Simulation summary

Ga vacancy with added 2 H near the interface of amorphous SiO$_2$ on amorphous InGaZnO$_4$, 2.6 Å from interface 1 on the amorphous InGaZnO$_4$ side / HSE06 (remark: one site in one model; this method missed its lab check) / isotropic HFCC (17O) of the atom with the largest spin population, charge state +4: -63.1 MHz